HSE run on cubic scandium(III) oxide, Mo_i defect (remark: further charges may be stable) finished: (6+/5+) transition level above the valence band = 0.80 eV, (6+/5+) transition level below the conduction band = 4.91 eV, (5+/4+) transition level above the valence band = 1.28 eV, (5+/4+) transition level below the conduction band = 4.43 eV, (4+/3+) transition level above the valence band = 1.61 eV, (4+/3+) transition level below the conduction band = 4.10 eV